Calculated properties

At the transition-state theory on r2SCAN+rVV10 level, the reaction C6H5S* + H2O → PhSH + OH* at a full inhibitor layer of benzenethiol (bound by PhSH → C6H5S* + ½ H2; 5.4 per nm²) on bare Cu(111) (1.48 nm² cell, gas at 10 Pa) (remark: this method missed its lab check on layers' densities and losses; includes a rearrangement of the surface) shows an Arrhenius activation energy referenced to the adsorbed state at 250 °C of 0.60 eV, a log10 of the first-order pre-exponential factor for reaction of the adsorbed species in s⁻¹ at 250 °C of 13.4 and a log k (base 10, k in s⁻¹) for the surface reaction from the adsorbed state at 250 °C of 7.6.
At the transition-state theory on ωB97M-V//r2SCAN+rVV10 level, the reaction O-H* + Ru(EtCp)2 → O-Ru(EtCp)* + EtCpH (Ru(EtCp)2 = bis(ethylcyclopentadienyl)ruthenium) at a full inhibitor layer of aniline (bound by aniline + OH* → C6H6N* + H2O; 4.6 per nm²), less one molecule per cell, on OH-terminated monoclinic HfO<sub>2</sub>(-111) (2.3 terminal and 2.3 bridging OH nm⁻²) (1.31 nm² supercell, gas pressure 10 Pa) (remark: not checked against measurements; from a constrained structure, not a true saddle; with estimated vibrations) shows an Arrhenius activation energy referenced to the adsorbed state at 250 °C of 6.57 eV, a log k (base 10, k in s⁻¹) for the surface reaction from the adsorbed state at 250 °C of -50.1 and a log10 γ (γ = reaction probability per collision) at 250 °C of -60.3.
According to transition-state theory on rev-vdW-DF2//r2SCAN+rVV10, the reaction WCl5 → WCl4* + Cl* at a full inhibitor layer of aniline (bound by aniline → C6H6N* + ½ H2; 4.5 per nm²) on bare TiN(100) slab (1.78 nm² supercell, gas pressure 10 Pa) (remark: not checked against measurements; from a constrained structure, not a true saddle; its electronic state is in doubt; the adsorbed precursor is ionized, so this holds only at about one per cell; the top may be a constrained point on the way into the layer; with estimated vibrations) has an Arrhenius activation energy referenced to the adsorbed state at 400 °C of 1.64 eV and a log10 of the site-normalized forward reaction rate in s⁻¹ at 400 °C, treating the reaction as irreversible of -9.0.
According to transition-state theory on ωB97M-V//r2SCAN+rVV10, the reaction N-H* + Ru(tmm)(CO)3 → N-Ru(CO)3(tmm·H)* (Ru(tmm)(CO)3 = tricarbonyl(trimethylenemethane)ruthenium) on α-cristobalite SiO2(101) with 4.9 NH2 per nm² (1.63 nm² cell, gas at 10 Pa) (remark: r2SCAN+rVV10 missed its lab check on sticking probabilities; a lower path may exist; the slab has a lower form; the surface is metastable, as it has a lower form; with estimated vibrations) has an Arrhenius activation energy referenced to the adsorbed state at 250 °C of 1.30 eV, a log k (base 10, k in s⁻¹) for the surface reaction from the adsorbed state at 250 °C of -0.2, a log k<sub>b</sub> (base 10, backward reaction, s⁻¹) at 250 °C of 2.6 and a log10 of the site-normalized forward reaction rate in s⁻¹ at 250 °C, treating the reaction as irreversible of -8.3.